DFT results

a-SiO2 with a surface OH coverage of 4.1 per nm², tetrakis(dimethylamido)hafnium adsorbed on a full inhibitor layer of butyltrihydroxysilane (bound by Si(nBu)(OH)3 + H* → SiC4H11O2* + H2O; 2.8 per nm²), lateral cell area: 1.45 nm² by r2SCAN+rVV10 (remark: one patch of a glass that a learned potential made; the slab has a lower form) → d_min(N_molecule–Si_inhibitor) 1.96 Å, d_min(Hf_molecule–O_inhibitor) 2.19 Å, z(Hf, precursor) − z(top heavy atom, undisturbed layer) -0.2 Å, Bader net charge of the adsorbate 0.02 e